Simulation summary

DFT (r2SCAN) run on low quartz (SiO2), fluorine-fluorine pair (F_O–F_O), ground-state structure at each charge state q (remark: the pair may not be bound; not checked against measurements) finished: min eig(P_ij), elastic dipole tensor, q = -2, E_F − E_VBM = 0 (positive for expansion) = -8.5 eV, intermediate principal value of the elastic dipole tensor (positive = expansive) for charge state -2, Fermi level at the VBM = -0.7 eV, largest principal value of the elastic dipole tensor in charge state -2 with the Fermi level at the VBM (positive for lattice expansion) = 8.6 eV
r2SCAN+rVV10 run on Si(100)-(2×1), with one F on each dimer atom, etch step Cl2(g) → Cl (on a further Si) + Cl (on a further Si), with the surface's Si-Si parted (the first reaction of Cl2 near the Si-Si back bond of (*Si)SiF3; once the site has reacted with 2 F2), 1.18 nm² cell (remark: this method missed its lab check on barriers; a lower path may exist; another bond may react more easily) finished: activation energy from the adsorbed state = 0.48 eV, transition state energy E_TS referenced to the free reactants = 0.23 eV, backward barrier = 4.04 eV, overall reaction barrier, taken as the greatest climb from any state to one after it = 0.48 eV